Calculated properties

Task: estimate the LAK on r²SCAN geometries result for an O atom (bonded to 3 In; 3.22 Å from the defect) at an O vacancy (charge 0; the missing O was bonded to 4 In; nearest metals In at 2.0 Å, In at 2.1 Å, In at 2.5 Å, In at 2.7 Å and Ga at 3.4 Å) in amorphous InGaZnO_x (In/Ga/Zn molar ratio 4/1/1) (remark: such values missed their lab check; a learned potential made the glass).
Answer: ¹⁷O C_Q 4.98 MHz

Q: What does DFT (r2SCAN) give for interstitial hydrogen (H) at the coincident interface between Ti(0001) and tetragonal MoSi2(110) (Γ = 1/0.71 atoms/nm², 4:9 interface supercell, twisted by 0.1°, Ti lattice strained 2.8% and 2.5%) (remark: this method missed its lab check; an idealized interface, with no sites tried inside the Ti; the conductor would break within itself first)?
A: The free-surface minus interface segregation energy per solute atom (Rice-Wang, negative = embrittling), with the solute on the MoSi2 fracture surface is 0.50 eV and the solute effect on work of separation, ΔW_sep per unit area, solute on the MoSi2 cleavage surface is 0.11 J m-2.

Q: What does DFT (PBEsol) give for the band of the symmetric C-H stretch of CH3 bonded to Si (2 modes per cell) at the reacting site before the step O-H* + O-SiMe2(NMe2)* → (O)2SiMe2* + HNMe2 (earlier: SiMe2(NMe2)2 binds at O-H and loses NMe2 as HNMe2) on a-InGaZnO4 surface at a coverage of 6.9 OH/nm² (1.2 nm² per periodic cell) (remark: one small patch, and a learned potential made the glass)?
A: The d_avg of the bonds involved in the stretching mode is 1.104 Å.

Q: What does transition-state theory on r²SCAN+rVV10 give for the reaction Ga-O + NH3 → Ga-NH2 + H-O of one molecule with one Ga-O bond in Ga2O3 in non-crystalline form (breaking one 1.79 Å bond picked so that both TS and product lie low in energy, where the target Ga has 4 bonds to O and the outgoing O has 2 to Ga meeting at 103°) (remark: not checked against measurements; a learned potential made the glass; other bonds change too; may be several orders of magnitude too high; the search is unsure in glasses with a metal; rough, as the saddle's unstable mode wasn't resolved; the attacked bond doesn't fully break; no tunnelling or back reaction)?
A: The log10 rate coefficient (s⁻¹, molecule already at the bond, 25 °C) is -0.4.

Task: estimate the RPBE result for W replacing Cu at the coincident-site interface formed by Al-terminated θ-CuAl2(001) and O-terminated α-quartz SiO2(0001) (solute coverage 1 atom per 1.08 nm², 3:5 coincidence cell, 15° rotation, SiO2 strained 3.5% and -0.4%) (remark: the same calculation in r2SCAN missed its lab check; an idealized interface, with no sites tried inside the SiO2; the partner has distorted; the conductor would break within itself first; the fracture surfaces are metastable; the bare oxygen-rich face may have a lower form).
Answer: free-surface minus interface segregation energy per solute atom (Rice-Wang, negative = embrittling), with the solute on the CuAl2 fracture surface 0.63 eV

Q: What does rev-vdW-DF2 give for HCOOH adsorbed on Mo(321) precovered with 3.6 N(CH3)2 per nm² (1.11 nm² cell) (remark: this method missed its lab check on clean surfaces)?
A: The binding energy to the surface (negative if bound) is -1.49 eV and the change in adsorbate binding energy from the clean surface (positive = weakened, negative = strengthened) is 0.28 eV.

Task: estimate the DFT (r2SCAN) result for AlP (F-43m) with 6.25% of the P atoms replaced by O (1.5×10²¹ cm⁻³) (neutral impurities periodically arranged on sites of 3m symmetry, cell dimensions from r2SCAN for the undoped crystal) (remark: not checked against measurements).
Answer: mean NN distance d_NN of O 2.220 Å, shortest bond length around O 1.915 Å, d_max(O–NN) 3.136 Å, O off-center displacement 0.64 Å, mag. moment/dopant 0.98 μ_B and average first-shell distance around the replaced atom in the undoped lattice 2.372 Å

Task: estimate the r²SCAN ΔSCF on r²SCAN+rVV10 geometries result for a C atom (bonded to H and 2 C; C-C 1.36 to 1.44 Å; one of 2 alike) of intact adsorbed MgCp2 on dried a-SiO2 with strained, exposed Si atoms and 1.4 free OH groups per nm² (adsorbate coverage of 0.69 per nm²) (remark: its lab check passed, but had no case like this; one small patch, and a learned potential made the glass; the surface is metastable, as it has a lower form; partly dissociated, with a bond stretched by over 18%; at best metastable, as a reacted form is lower).
Answer: C 1s binding energy (referenced to the vacuum level of the adsorbate-free surface, calibrated to one measured line) 290.72 eV

Q: What does PBEsol ΔSCF on r²SCAN+rVV10 geometries give for a C atom (bonded to 3 H and Si; one of 3 alike) of intact adsorbed SiMe3(NMe2) on bare InP(110) (coverage 0.68 per nm²) (remark: its lab check passed, but had no case like this)?
A: The C 1s binding energy (referenced to the vacuum level of the adsorbate-free surface, calibrated to one measured line) is 289.49 eV.

Task: estimate the r²SCAN+rVV10 result for the reaction O-H* + (O)2SiH(NMe2)* → (O)3SiH* + HNMe2 (later ligand exchange; following O-H* + SiH(NMe2)3 → O-SiH(NMe2)2* + HNMe2 and then O-H* + O-SiH(NMe2)2* → (O)2SiH(NMe2)* + HNMe2; the grafted Si is bonded to two O of the surface) on hydroxylated α-Al2O3(0001) slab carrying 15.3 bridging OH groups per square nanometre (A_cell = 1.37 nm²).
Answer: highest occupied orbital energy E_HOMO of the unreacted slab (vacuum level at zero) -5.39 eV, slab LUMO energy relative to vacuum before the reaction step -0.59 eV and outward dipole change Δμ per cell (TS − initial surface) 0.37 e Å

Task: estimate the ωB97M-V/SMD//B3LYP-D4 result for the Si–H bond of Si(GeH3)3–H, a SiGe cluster model, cleaved by water with NH3 assisting, in water (3 added explicit waters, c(etchant) = 1 mol/L, along the associative path) (remark: this method missed its lab check).
Answer: E_elec(RC) rel. to isolated reactants -30.3 kJ/mol, ΔE_el(separated reactants → TS1, Si–O formation + H transfer) 24.6 kJ/mol, E_el(adduct intermediate) − E_el(separated reactants) 6.4 kJ/mol, relative electronic energy of TS2 (Si–H scission with H transfer, separated reactants = 0) 56.9 kJ/mol and E_elec(PC) rel. to isolated reactants -56.0 kJ/mol

Q: What does hybrid DFT (HSE06) give for the Zn interstitial (Zn_{i}) in C (Fd-3m, no. 227) (remark: a lower state may be missing; not converged with the cell's size; this method missed its lab check on levels)?
A: The full width at half maximum of the emission band at 300 K for hole capture at charge -1 is 0.37 eV.